{"compound": "amorphous InGa₃Zn₂O₈ capped with amorphous HfO₂", "system": "Hf atom (bonded to 6 O at 1.98 to 2.37 Å; 5.6 Å from the defect's centre; 1.3 Å into the amorphous HfO2 from the interface) at an O vacancy with added H (charge +3; 4.2 Å into the amorphous InGa3Zn2O8 from the interface) in a stack", "method": "r2SCAN ΔSCF on HSE06 geometries", "remark": "atoms' shifts narrowly missed their lab check; one small model of the interface; includes a wider rearrangement of the stack; atoms move off their sites; the passivant doesn't stay bonded at the defect; the frozen core made Hf's shifts 21% too large in test molecules", "core-level Hf 4f binding-energy shift (relative to the mean line inside the amorphous HfO2 without the defect) [eV]": 0.37}
{"compound": "monoclinic HfO2(010) between Pt(111) electrodes", "system": "Hf atom (bonded to 5 O at 1.99 to 2.25 Å, 1 F at 2.11 Å and 1 Pt at 3.20 Å; bonded to the added F; 3.0 Å into the monoclinic HfO2(010) from the electrode's outer plane) at F on O's site (2.4 Å into the monoclinic HfO2(010) from the electrode's outer plane) in a stack", "method": "PBEsol ΔSCF on r2SCAN geometries", "remark": "atoms' shifts narrowly missed their lab check; one small model of the interface; the shift's zero is unsure by a few tenths of an eV; the frozen core made Hf's shifts 21% too large in test molecules", "core-level Hf 4f binding-energy shift (relative to the mean line 3 to 5.5 Å from the metal in the monoclinic HfO2(010) without the defect) [eV]": 0.08, "initial-state part of the Hf 4f shift (relative to the mean line 3 to 5.5 Å from the metal in the monoclinic HfO2(010) without the defect) [eV]": 0.39, "final-state (screening) part of the Hf 4f shift (relative to the mean line 3 to 5.5 Å from the metal in the monoclinic HfO2(010) without the defect) [eV]": -0.31}
{"compound": "amorphous SiO₂ capped with amorphous HfO₂", "system": "Hf atom (bonded to 5 O at 1.99 to 2.15 Å; 4.9 Å from the defect's centre; 0.8 Å into the amorphous HfO2 from the interface) at interstitial O (charge 0; 0.3 Å into the amorphous HfO2 from the interface) in a stack", "method": "HSE06 ΔSCF", "remark": "atoms' shifts narrowly missed their lab check; one small model of the interface; a lower structure may be missing; the frozen core made Hf's shifts 21% too large in test molecules", "core-level Hf 4f binding-energy shift (relative to the same atom without the defect) [eV]": 0.01}
{"compound": "baddeleyite-type hafnium(IV) oxide", "system": "La-on-Hf substitution paired with a Zr-on-Hf substitution (LaHf–ZrHf), charge -1, atom: Hf with 7 O at 2.04 to 2.25 Å, 3.4 Å from the defect", "method": "PBEsol ΔSCF on r2SCAN geometries", "remark": "such values missed their lab check, which had only other elements; the frozen core may make Hf's shifts 10 to 20% too large", "core-level Hf 4f binding-energy shift (relative to the perfect crystal) [eV]": -0.34}
{"compound": "amorphous HfO2 on amorphous InGaZnO4", "system": "Hf atom (bonded to 6 O at 2.01 to 2.23 Å; 2.3 Å from the defect's centre; 0.4 Å into the amorphous HfO2 from the interface) at an O vacancy (charge 0; 0.9 Å into the amorphous InGaZnO4 from the interface) in a stack", "method": "r2SCAN ΔSCF on HSE06 geometries", "remark": "atoms' shifts narrowly missed their lab check; one small model of the interface; the frozen core made Hf's shifts 21% too large in test molecules", "core-level Hf 4f binding-energy shift (relative to the mean line inside the amorphous HfO2 without the defect) [eV]": -0.17}
{"compound": "amorphous Al₂O₃ capped with amorphous HfO₂", "system": "Hf atom (bonded to 6 O at 1.99 to 2.22 Å; 2.4 Å from the defect's centre; 1.7 Å into the amorphous HfO2 from the interface) at an O vacancy (charge +2; 0.1 Å into the amorphous Al2O3 from the interface) in a stack", "method": "r2SCAN ΔSCF on HSE06 geometries", "remark": "atoms' shifts narrowly missed their lab check; one small model of the interface; includes a wider rearrangement of the stack; atoms move off their sites; a lower structure may be missing; the frozen core made Hf's shifts 21% too large in test molecules", "core-level Hf 4f binding-energy shift (relative to the mean line inside the amorphous HfO2 without the defect) [eV]": 0.49}
{"compound": "HfO2/SiO2 on Si(110)", "system": "Hf atom (bonded to 6 O at 1.94 to 2.70 Å; 2.3 Å from the defect's centre; 1.4 Å into the amorphous HfO2 from the SiO2/HfO2 interface nearest the channel's upper face) at an O vacancy (charge +2; 0.6 Å into the amorphous SiO2 from the SiO2/HfO2 interface nearest the channel's upper face) in a stack", "method": "PBEsol ΔSCF on HSE06 geometries", "remark": "atoms' shifts narrowly missed their lab check; one small model of the interface; includes a wider rearrangement of the stack; without the defect, a final state kept from drawing electrons into an empty level; a final state kept from drawing electrons into an empty level; the frozen core made Hf's shifts 21% too large in test molecules", "core-level Hf 4f binding-energy shift (relative to the same atom without the defect) [eV]": 0.58, "initial-state part of the Hf 4f shift (relative to the same atom without the defect) [eV]": 0.58, "final-state (screening) part of the Hf 4f shift (relative to the same atom without the defect) [eV]": 0.00}
{"compound": "wurtzite AlN", "space_group": "P63mc", "system": "Hf on Al's site next to Sc on Al's site, charge +1, atom: Hf with 4 N at 2.01 to 2.04 Å, part of the defect", "method": "PBEsol ΔSCF on r2SCAN geometries", "remark": "such values missed their lab check, which had only other elements; the frozen core may make Hf's shifts 10 to 20% too large", "core-level Hf 4f binding-energy shift (relative to Hf on Al's site at charge +1) [eV]": -0.10}
{"compound": "monoclinic-phase HfO₂(001) capacitor with TaC(001) electrodes", "system": "Hf atom (bonded to 4 O at 2.02 to 2.18 Å and 1 C at 2.34 Å; 1.8 Å from the defect's centre; 2.4 Å into the monoclinic HfO2(001) from the electrode's outer plane) at an O vacancy (2.1 Å into the monoclinic HfO2(001) from the electrode's outer plane) in a stack", "method": "LAK ΔSCF on r2SCAN geometries", "remark": "atoms' shifts narrowly missed their lab check; one small model of the interface; the stack has a lower, rebuilt form; atoms move off their sites; without the defect, a final state screened by an electron from the metal, up to 1 eV under the poorly screened one; the frozen core made Hf's shifts 21% too large in test molecules", "core-level Hf 4f binding-energy shift (relative to the same atom without the defect) [eV]": -0.30}
{"compound": "amorphous HfO2 on monolayer WS2", "system": "Hf atom (bonded to 5 O at 1.99 to 2.18 Å and 1 Hf at 3.56 Å; 2.0 Å from the defect's centre; 5.1 Å into the amorphous HfO2 from the interface) at an O vacancy (charge +1; spin moment 1 μB; 3.2 Å into the amorphous HfO2 from the interface) in a stack", "method": "PBEsol ΔSCF on HSE06+D3(BJ) geometries", "remark": "atoms' shifts narrowly missed their lab check; one small model of the interface; the mean of any spin-split line; the frozen core made Hf's shifts 21% too large in test molecules", "core-level Hf 4f binding-energy shift (relative to the mean line inside the amorphous HfO2 without the defect) [eV]": 0.12}
{"compound": "orthorhombic Hf0.5Zr0.5O2(100) on amorphous SiO2", "system": "Hf atom (bonded to 8 O at 2.04 to 2.66 Å; 4.7 Å from the defect's centre; 0.7 Å into the orthorhombic Hf0.5Zr0.5O2 from the interface) at an O vacancy with added H (charge +3; 1.4 Å into the amorphous SiO2 from the interface) in a stack", "method": "PBEsol ΔSCF on HSE06 geometries", "remark": "atoms' shifts narrowly missed their lab check; one small model of the interface; the alloy is an ordered stand-in; includes a wider rearrangement of the stack; atoms move off their sites; the passivant doesn't stay bonded at the defect; the frozen core made Hf's shifts 21% too large in test molecules", "core-level Hf 4f binding-energy shift (relative to the same atom without the defect) [eV]": 1.00, "initial-state part of the Hf 4f shift (relative to the same atom without the defect) [eV]": 1.08, "final-state (screening) part of the Hf 4f shift (relative to the same atom without the defect) [eV]": -0.08}
{"compound": "cubic Y2O3", "space_group": "Ia-3", "system": "Ge on Y's site next to Hf on Y's site, charge 0, on the Y site with 6 O at 2.28 Å and the Y site with 6 O at 2.25 to 2.33 Å, atom: Hf with 6 O at 2.00 to 2.28 Å, part of the defect", "method": "HSE06 ΔSCF on r2SCAN geometries", "remark": "such values missed their lab check, which had only other elements; the frozen core may make Hf's shifts 10 to 20% too large", "core-level Hf 4f binding-energy shift (relative to Hf on Y's site at charge +1) [eV]": -0.70}
{"compound": "monoclinic HfO₂(010) film with W(110) top and bottom electrodes and 5.6 × 10¹⁴ cm⁻² of extra oxygen", "system": "Hf atom (bonded to 6 O at 2.03 to 2.17 Å; 2.0 Å from the defect's centre; 2.8 Å into the monoclinic HfO2(010) from the electrode's outer plane) at an O vacancy (1.8 Å into the monoclinic HfO2(010) from the electrode's outer plane) in a stack", "method": "r2SCAN ΔSCF", "remark": "atoms' shifts narrowly missed their lab check; one small model of the interface; without the defect, a final state screened by an electron from the metal, up to 1 eV under the poorly screened one; a final state screened by an electron from the metal, up to 1 eV under the poorly screened one; the frozen core made Hf's shifts 21% too large in test molecules", "core-level Hf 4f binding-energy shift (relative to the same atom without the defect) [eV]": -0.79}